Computed values

With r2SCAN ΔSCF on r2SCAN+rVV10 geometries, we obtain for a surface Mo atom (bonded to 10 Mo, and to 2 C and Ru of the adsorbate; 0.1 Å above the adsorbate-free surface's top heavy atom; one of 2 alike) beside intact adsorbed (2,4-dimethylpentadienyl)(ethylcyclopentadienyl)ruthenium on clean Mo(110) (surface coverage 0.89 nm⁻²) (remark: its lab check passed, but had no case like this; partly dissociated, with a bond stretched by over 18%) a core-level Mo 3d5/2 binding energy (from the Fermi level, calibrated to one measured line) of 227.90 eV, a core-level Mo 3d5/2 binding-energy shift (relative to the substrate's own line) of 0.00 eV, an initial-state part of the Mo 3d5/2 shift (relative to the substrate's own line) of 0.02 eV and a final-state (screening) part of the Mo 3d5/2 shift (relative to the substrate's own line) of -0.02 eV.